Compound	Symmetry	System	Method	Minimum optical phonon frequency ω_min at the Γ point (imaginary modes negative) [cm^-1]
Rh10SnPb	C2/m	-2% uniaxial strain along [100]	r²SCAN	67.45
rhombohedral AgCaSeCl	R3̄m	+3% (0001) biaxial strain, out-of-plane dimension fixed	HSE06+D3	39.18